Calculated properties

According to DFT-r2SCAN, cubic Na3Rh4Si4 [I-43m] has a cell volume per atom of 17.8 Å3/atom.